Formula & Space group & Theory & Longitudinal speed of sound in a polycrystal [km/s] & Transverse speed of sound in a polycrystal [km/s] & Elastic Debye temperature [K] \\
\hline
In$_{2}$P$_{2}$S$_{2}$Te$_{5}$Se & P1, no. 1 & GGA-PBEsol & 2.601 & 1.396 & 148.7 \\
K$_{4}$Br$_{3}$Cl & Imm2, no. 44 & GGA-PBEsol & 2.791 & 1.239 & 119.6 \\